Within optB88-vdW//rev-vdW-DF2, Al(CH3CH(CH2)CH3) adsorbed on Al/Sc-terminated Al3Sc(111) precovered with 13.8 Al per nm² (lateral cell area: 1.16 nm²) (remark: the same calculation in rev-vdW-DF2 missed its lab check on clean surfaces) is found to have a ΔE_f (vs. Al(s), CH₄(g), H₂(g)) of 1.93 eV and an adsorption energy penalty vs. the clean surface (positive = weaker binding) of 0.26 eV. The reaction O-H* + Hf(OiPr)4 → O-Hf(OiPr)3* + iPrOH (Hf(OiPr)4 = tetraisopropoxohafnium) at a full inhibitor layer of acetic acid (bound by AcOH + OH* → C2H3O2* + H2O; 3.4 per nm²) on amorphous SiO₂ with 4.1 OH per 100 Å² of surface (slab cell with a surface area of 1.45 nm²) was studied in rev-vdW-DF2//r²SCAN+rVV10 (remark: not checked against measurements; one patch of a glass that a learned potential made; the slab has a lower form), where its energy change of reaction from isolated reactants to adsorbed products equals -0.82 eV. N substituting for O in MgO (magnesium oxide) (charge -1, atom: O with 6 Mg at 2.06 to 2.14 Å, 3.0 Å from the defect) was studied in DFT (r2SCAN), where its ground-state partial charge on oxygen from Bader analysis equals -1.67 e and its Bader charge difference Δq of O (defective minus pristine crystal) equals 0.00 e. Within r²SCAN with semicore states, an O atom (bonded to 3 In and 1 Zn at 2.07 to 2.19 Å) in amorphous InZnO_x (In/Zn = 5/1) (quenched structure 2, no defects) (remark: such values missed their lab check; a learned potential made the glass) is found to have a ¹⁷O C_Q of -3.60 MHz. tetragonal Co₂YSi₂ (I4/mmm, #139) was studied in DFT-PBEsol (remark: not checked against measurements), where its ballistic-limit conductance per cross-sectional area, current crossing the (001) plane equals 0.611 ×10¹⁵ S/m², its ballistic-limit conductance per cross-sectional area, current crossing the (100) plane equals 0.488 ×10¹⁵ S/m², its ballistic-limit conductance per cross-sectional area, current crossing the (110) plane equals 0.481 ×10¹⁵ S/m², its ballistic-limit conductance per cross-sectional area, current crossing the (101) plane equals 0.517 ×10¹⁵ S/m², its ballistic-limit conductance per cross-sectional area, current crossing the (111) plane equals 0.504 ×10¹⁵ S/m² and its mean ballistic G/A, averaged over all planes equals 0.544 ×10¹⁵ S/m². cubic CoSi₂ (cobalt disilicide) (Fm-3m, #225) (fluorite structure, (001)[100] shear, other stress components relaxed) was studied in DFT (r2SCAN), where its minimum eigenvalue of the acoustic tensor at 7% shear strain equals 22.4 GPa. Within DFT-PBEsol, a kink in the step along [1-11] on the (110) surface of Mo (Im-3m) (unreconstructed, from the vicinal (17 14 -5) surface with kinks 11.7 Å apart and terraces 9.1 Å wide) is found to have a relaxation-induced lowering of the kink energy ε_k of 157 meV and a number of missing neighbors within 3.25 Å per kink, in excess of those of the straight step of 1.33. The band of the skeletal bend at Hf bonded to six O (mixed with the skeletal bend at Mo bonded to five C and O; skeletal bend at Hf bonded to seven O; one mode per cell) at the reacting site after the step Mo(CO)6 → Mo(CO)5* + CO on HfO₂(-111) (monoclinic, hydroxylated, terminal OH 2.3/nm², bridging OH 2.3/nm²) (A_cell = 1.3 nm²) was studied in DFT-PBEsol (remark: not checked against measurements; the product may have lower forms; less sure, as it couples to atoms that were held; rough, from few k-points), where its IR intensity per cell summed over both in-plane directions equals 66 km/mol. Within HSE06 on r²SCAN geometries, an O atom (bonded to 1 In and 2 Ga; 2.65 Å from the defect) at an O vacancy (charge +2; the missing O was bonded to 2 In and 1 Ga; nearest metals In at 2.4 Å, Ga at 2.6 Å, Ga at 2.8 Å, In at 3.0 Å and Ga at 3.2 Å) in amorphous oxide with a metal composition of In:Ga:Zn = 1:2:1 (remark: such values missed their lab check; a learned potential made the glass) is found to have a ¹⁷O C_Q of 4.55 MHz. Within RPBE//rev-vdW-DF2, CH3C(C)C(C)CH3 adsorbed on Ru(10-11) (remark: the same calculation in rev-vdW-DF2 missed its lab check) is found to have a formation energy w.r.t. CH₄(g) + H₂(g) of 5.70 eV. one Ru atom on a free-standing trigonal-prismatic (1H) WS₂ monolayer lacking one S atom in the upper face and the S atom directly beneath it (transition state for permeation through the layer) was studied in r²SCAN+rVV10 (remark: the saddle is unconfirmed), where its vertical distance from the sheet midplane equals 0.00 angstrom, its Bader charge of Ru equals -0.46 e, its atomic moment of ruthenium by Hirshfeld analysis equals 1.03 Bohr magnetons, its N↑ − N↓ equals 2 Bohr magnetons, its shortest ruthenium–tungsten distance equals 2.24 angstrom and its distortion energy of the sheet equals 5.00 eV. a vacuum-separated ZrO₂ (110) slab containing 6 cation planes and constructed from the tetragonal structure (space group P42/nmc) (each surface loses 2 O per 26 Å² cell and gains 2 F per O lost, hkl referred to a 3.6 × 3.6 × 5.2 Å cell) was studied in one-shot HSE06 on r²SCAN+rVV10 orbitals and geometries (remark: this method missed its lab check; it may have no barrier to the lower form; only metastable; the k-mesh can miss a band edge), where its bulk-referenced IP of the surface with the higher vacuum energy equals 9.03 eV and its IE from the bulk valence band edge (lower-E_vac face) equals 8.91 eV. the reaction hfac* + NH3* → Hhfac* + NH2* on Cu(111) (Hhfac: hexafluoroacetylacetone (enol), hfac: hexafluoroacetylacetonate) was studied in harmonic transition-state theory on rev-vdW-DF2 (remark: this method missed its lab check on barriers; a lower minimum lies just before the saddle), where its 200 °C forward rate constant per site at unit coverages, log10(k/s⁻¹) equals 3.8, its 300 °C forward rate constant per site at unit coverages, log10(k/s⁻¹) equals 5.2 and its 400 °C forward rate constant per site at unit coverages, log10(k/s⁻¹) equals 6.1. Within DFT-PBEsol, chlorine atom replacing ruthenium at the Σ3 [1-10](112) symmetric tilt grain boundary in RuAl of CsCl type (areal solute density 1/0.87 nm⁻²) (remark: not checked against measurements) is found to have a free-surface minus interface segregation energy per solute atom (Rice-Wang, negative = embrittling), with the most stable site on either fracture surface of -4.61 eV. Within B3LYP-D4/C-PCM, the second intermediate in the aqueous cleavage of the Si-N bond of Si(OH)3-NHBH2 (a cluster model of SiBN) by HF with H3O⁺ (3 further explicit waters, etchant at 1 mol/L, its parts already together, associative path; at this point: adduct) is found to have a length of the Si–N bond to the leaving group of 1.895 angstrom, a new Si–F bond length of 1.690 angstrom and an angle of the new bond relative to the bond to the leaving group of 88 degrees. The nearest metal to an H on metal at an O vacancy holding one H (charge -1; with two electrons trapped on metals) in amorphous InGaO_x (In/Ga = 1/1) was studied in HSE06 ΔSCF on r²SCAN geometries (remark: not checked against measurements; a learned potential made the glass; without the cell's charged background, about 0.2 eV higher per unit of positive charge; some sites may ionize in a larger cell; most sites are probably less stable than at charge +1), where its mean Ga 2p core-level binding-energy shift over 7 Ga sites (relative to the Ga mean in the defect-free film) equals -0.11 eV, its lowest Ga 2p binding energy shift among 7 Ga sites with respect to the Ga average in the defect-free film equals -0.41 eV and its ΔBE(Ga 2p) relative to the Ga mean in the defect-free film (max of 7 Ga sites) equals 0.11 eV.